LiAg3Cl4 (C2/m), (100) slab, 19.1 Å thick layer by DFT (PBE) -> mean distance to the nearest neighbour 2.621 Å, distance between the film's outermost nuclei 16.47 Å, shortest distance between two atoms 2.421 Å
epsilon-Au3In, (100) slab, 9.4 Å thick layer by DFT (PBEsol) -> mean distance to the nearest neighbour 2.905 Å, distance between the film's outermost nuclei 7.511 Å, shortest distance between two atoms 2.890 Å
orthorhombic SnSe (Pnma), freestanding sheet, thickness of 2 layers by r²SCAN+rVV10 -> mean distance to the nearest neighbour 2.723 Å, height between the outermost atoms 8.735 Å, mean spacing of the layers 5.771 Å
Mg2SSe (R-3m), (11-20) slab, 7.5 Å thick layer by DFT (PBEsol) -> mean distance to the nearest neighbour 2.483 Å, distance between the film's outermost nuclei 6.104 Å, shortest distance between two atoms 2.439 Å